Simulation summary

1. Zr3Ni6Al2 (Im-3m): r²SCAN atomic volume 14 Å³ per atom
2. NaNi(SO4)F (C2/c, No. 15): r²SCAN+U atomic volume 11 Å³ per atom
3. Pt8Sb (I4/mmm, No. 139): r²SCAN atomic volume 16 Å³ per atom
4. BaNi (R-3m, No. 166): r²SCAN+rVV10 atomic volume 32 Å³ per atom
5. Y3Cu3Sb4 (I-43d, No. 220): r²SCAN+rVV10 atomic volume 22 Å³ per atom
6. TlCaBr3 (Cmcm, No. 63): r²SCAN atomic volume 33 Å³ per atom
7. Ag16Cd7ZrSi8O32 (P1, No. 1): r²SCAN atomic volume 14 Å³ per atom
8. NaGa(SeO4)2 (C2/m): r²SCAN+rVV10 atomic volume 13 Å³ per atom
9. Ta3In (Pm-3n, No. 223): r²SCAN+rVV10 atomic volume 18 Å³ per atom
10. CaRh4Ge6 (I-42m): GGA-PBEsol atomic volume 17 Å³ per atom
11. Mo2RhB2 (Pnnm, No. 58): r²SCAN atomic volume 11 Å³ per atom
12. Cd2Sn2As3N (C2, No. 5): r²SCAN+rVV10 atomic volume 24 Å³ per atom